| crystal | system | method | remark | result |
|---|---|---|---|---|
| gaseous OsOCl3⁻ | singlet, anion of: trichlorooxoosmium | B2GP-PLYP-D3(BJ)//ωB97X-D3(BJ) | - | electronic energy of the triplet relative to the singlet 0.40 eV |
| In-Ga-Zn oxide (amorphous, 3:1:1 metal atomic ratio) | O atom (bonded to 3 In and 1 Ga; 3.68 Å from the defect) at interstitial H (charge -1; as H on metal; nearest metals In at 1.8 Å, Ga at 1.8 Å, In at 3.1 Å, Ga at 3.1 Å and In at 3.4 Å) | r2SCAN meta-GGA | such values missed their lab check; a learned potential made the glass; usually not the lowest form at this charge; the sign means little, as η is near 1 | quadrupole coupling C_Q of ¹⁷O -2.48 MHz; field-gradient asymmetry η 1 |
| α-cristobalite SiO2(101) with single silanols (one OH per surface Si) at 4.9 per nm² | reaction O-MoOCl3* + H2S → O-MoOCl2(SH)* + HCl (co-reactant's ligand exchange; following O-H* + MoOCl4 → O-MoOCl3* + HCl; the grafted Mo is bonded to one O of the surface), 1.63 nm² surface cell | transition-state theory on rev-vdW-DF2//r²SCAN+rVV10 | r2SCAN+rVV10 missed its lab check on barriers; the products lie above the transition state | log10 of the rate of crossing the barrier in s⁻¹ (from the gas at 1 Torr, per free site, 100 °C) 1.0; log10 of the rate of crossing the barrier in s⁻¹ (from the gas at 1 Torr, per free site, 200 °C) 1.1; log10 of the rate of crossing the barrier in s⁻¹ (from the gas at 1 Torr, per free site, 300 °C) 1.2; log10 of the rate of crossing the barrier in s⁻¹ (from the gas at 1 Torr, per free site, 400 °C) 1.3; log10 of the rate constant of crossing the barrier in s⁻¹ (from the adsorbed state, 100 °C) 6.5; log10 of the rate constant of crossing the barrier in s⁻¹ (from the adsorbed state, 200 °C) 7.7 |
| free-standing wurtzite (P6_3mc) GaN(0001) slab with 3 cation layers | 3 H⁺ on the negative surface balanced by as many OH⁻ on the positive surface, adsorbed in a 35 Å² (2×2) cell | HSE06 on r²SCAN+rVV10 geometries | not checked against measurements | surface energy (mean of both faces, relative to the crystal and free H2O at 0 K) 0.2 J/m2; energy relative to the bulk wurtzite (P63mc) phase and free H2O at 0 K 82.2 meV per cation |